Computed values

rev-vdW-DF2 (on a learned potential's structures, which DFT didn't relax again where its forces were small, with any size correction from that potential's own relaxations) predicts that the sodium actinium titanium oxide NaAcTi2O6 in Amm2 (ion: Na, by: vacancy, directions: 1) has a migration barrier for Na by vacancies of 1.25 eV.